Simulation summary

wurtzite AlN (P63mc), Hf on Al's site next to Zr on Al's site, charge -1, spin 1/2, about Cs symmetry, nucleus: Al with 4 N at 1.87 to 1.89 Å, 2.82 Å from the atom with the most spin, mean of 2 alike by DD-PBE0 on HSE06 geometries (remark: the isotropic part lacks core polarization) => isotropic component of the aluminum-27 hyperfine interaction 0.70 MHz, ²⁷Al anisotropic hyperfine constant b (A∥ = a + 2b) 2.35 MHz
sapphire (Al2O3), scandium atom occupying an aluminum lattice site (Sc(Al)), charge +1, spin 1/2, about C1 symmetry, nucleus: Al with 6 O at 1.82 to 1.99 Å, 1.86 Å from the atom with the most spin by hybrid DFT (HSE06) (remark: the isotropic part lacks core polarization) => isotropic component of the aluminum-27 hyperfine interaction -24.8 MHz, ²⁷Al anisotropic hyperfine constant b (A∥ = a + 2b) 0.80 MHz
ferroelectric orthorhombic HfO2, nitrogen atom occupying an oxygen lattice site next to an aluminum atom occupying a hafnium lattice site (N(O)–Al(Hf)), charge +1, spin 1/2, on the O site with 3 Hf at a mean 2.10 Å, about C1 symmetry, nucleus: Al with 4 O at 1.81 to 2.02 Å and 1 N at 1.93 Å, part of the defect, 1.93 Å from the atom with the most spin by hybrid DFT (HSE06) (remark: the electron may be partly the host's own; the isotropic part lacks core polarization) => isotropic component of the aluminum-27 hyperfine interaction -33.8 MHz, ²⁷Al anisotropic hyperfine constant b (A∥ = a + 2b) 0.72 MHz